Task: estimate the DFT (PBEsol) result for Ge2 Ni2 Sr1 [I4/mmm, #139].
Answer: density 6.705 g/cm³, mean distance to the nearest neighbour 2.530 Å, lattice constant a 4.132 Å, lattice constant c 10.16 Å and mean distance from the Sr site to its 16 nearest neighbours 3.261 Å
Experimentally, Ge2 Ni2 Sr1 (I4/mmm) has a = 4.178, c = 10.252 Å (ThCr2Si2 type, polycrystal, powder X-ray diffraction).

Q: What does PET-MAD-S 1.6 (machine-learned potential) give for W4Mo [Fmmm] (-1% biaxial strain in the (100) plane)?
A: The energy relative to the unstrained cell is 4.304 meV/atom and the mean in-plane stress, positive in tension is -4.425 GPa.